Calculated properties

L12 Fe3Ni (Pm-3m) by PET-OMat-S (machine-learned potential) (remark: doubtful: the cell and its end members may not have kept one structure) -> energy of mixing from Ni and Fe in the Fm-3m structure -29.41 meV/atom